First-principles data

## Cs₂NbSbO₆ (Fm3̄m)
DFT (PBEsol) results
remark: doubtful: the cell and its end members may not have kept one structure
energy of mixing ΔE_mix (reference states: CsSbO₃ and CsNbO₃, both in space group Pm3̄m): -36.29 meV/atom

## TiCrO₄ (Pmn2₁), (100) surface plane, 5.8 Å slab
WC results
largest local magnetic moment (spin contribution): 2.390 μ_B

## BaIn₄ (I4/mmm), (100) surface plane, 4.9 Å slab
DFT (PBE) results
electronic density of states near the Fermi level (within about 0.2 eV): 0.783 states/eV per atom

## Pt5Pd3 (P2/m), In substituting for Pd (next to 6 Pd and 6 Pt), 16.7% In
DFT (PBE) results
remark: doubtful
electronic density of states near the Fermi level (within about 0.4 eV): 1.217 states/eV per atom

## 1T-PtSSe, 2D slab, 1-layer
PBE+D3(BJ) results
remark: doubtful
conduction band minimum below the vacuum level: 4.07 eV

## WC-type molybdenum monocarbide, (112̄0) surface plane, 7.3 Å slab
DFT (PBE) results
E_surf: 3.29 J/m^2

## ZrMo₂ Laves phase
DFT (PBEsol) results
electronic density of states near the Fermi level (within about 0.4 eV): 0.620 states/eV per atom

## HfSiC₂ (R3m), (112̄0) surface plane, 9.8 Å slab
DFT (PBEsol) results
IP: 3.78 eV

## HfNiSi₄ (C2/m)
DFT (PBE) results
electronic density of states near the Fermi level (within about 0.4 eV): 0.318 states/eV per atom

## Cd8Se4TeS3 (R3m)
Stillinger-Weber (force field) results
Hill-averaged shear modulus GH: 32.43 GPa
Hill-averaged Young's modulus: 81.22 GPa
single-crystal elastic constant C11: 100.6 GPa
single-crystal elastic constant C12: 33.48 GPa
single-crystal elastic constant C13: 29.99 GPa
single-crystal elastic constant C33: 104.0 GPa

## ordered Hg₀.₄Zn₀.₆Se₀.₂Te₀.₈ (Imm2), (010) surface plane, 6.5 Å slab
DFT-LDA results
mean nearest-neighbor separation: 2.585 angstrom
film thickness t from the outermost nuclear positions: 4.948 angstrom
smallest interatomic separation: 2.436 angstrom

## BiInSe₃ (R3m), 2D slab, 1-layer
HSE06@PBE results
remark: doubtful
IP: 6.54 eV

## Si3Ge (P-4m2)
Tersoff (force field) results
highest Γ-point phonon frequency of the simulation cell: 517.9 1/cm
alloy formation energy referenced to the Fd3̄m phases of germanium and silicon: 5.782 meV/atom

## Sc₄In₂O₉ (Cm)
r2SCAN meta-GGA results
remark: doubtful: it includes the strain energy of another functional's geometry
energy of mixing ΔE_mix (reference states: In₂O₃ and Sc₂O₃, both in space group C2/m): 21.74 meV/atom

## ordered AlP₀.₅As₀.₅ (R3m), (112̄0) surface plane, 11.8 Å slab
r2SCAN meta-GGA results
conduction band minimum below the vacuum level: 4.39 eV

## ordered In₀.₂₅Ga₀.₇₅As₀.₅Sb₀.₅ (Fmm2)
r2SCAN meta-GGA results
vL (polycrystal): 4.341 km/s
polycrystalline shear wave velocity: 2.511 km/s
Debye temperature derived from elastic moduli: 276.1 K

## Ba₂SrSi₆ (P1̄), V_Si× center (site 1 of 3), 36-atom supercell, referenced to the pure elements
r2SCAN meta-GGA results
defect formation energy: 1.07 eV

## Fe₃Sn (P6₃/mmc), (0001) surface plane, 6.4 Å slab
DFT (PBEsol) results
net spin moment: 1.69 μB/atom

## Li₅NCl₂ (R3̄m), C_N center, 1 out of 4
DFT (PBEsol) results
lattice parameter a: 3.625 angstrom
cell parameter along the c axis: 28.63 angstrom
average nearest-neighbor distance at the 8-coordinate dopant site: 2.130 angstrom
relative variation of the volume per atom: 2.053 %

## B1 strontium oxide, (110) surface plane, 9.1 Å slab
DFT (PBEsol) results
mean nearest-neighbor separation: 2.450 angstrom
film thickness t from the outermost nuclear positions: 7.069 angstrom
smallest interatomic separation: 2.406 angstrom

## chromium gallium carbide MAX phase, (112̄0) surface plane, 7.1 Å slab
DFT (PBE) results
remark: doubtful: it includes the strain energy of another functional's geometry
E_surf: 2.55 J/m^2

## niobium phosphide (I4₁md), Nb_P× center, in-plane strain: +1% biaxial, plane: (001), cell size: 36 atoms, μ_P at the P-rich limit
SevenNet-0 (machine-learned potential) results
defect formation energy: 5.53 eV

## CuPt-ordered InAs₀.₅Sb₀.₅, Zn_In center (next to 3 As and 1 Sb), 1 out of 14
DFT (PBEsol) results
lattice parameter a: 4.409 angstrom
cell parameter along the c axis: 21.93 angstrom
average nearest-neighbor distance at the 4-coordinate dopant site: 2.546 angstrom
relative variation of the volume per atom: -2.057 %

## ordered Hf₀.₇₅Zr₀.₂₅ (Imm2)
DFT (PBE) results
average nearest-neighbor distance around Zr (CN = 12): 3.179 angstrom